DFT results

With DFT-PBEsol, we obtain for the amorphous phase of Ru60Al15N25 (formed by rapid cooling of the melt) (remark: its elements have begun to separate, so it may depend on the cell's size; a learned potential made the glass) a density (ρ) of 9.18 g/cm³.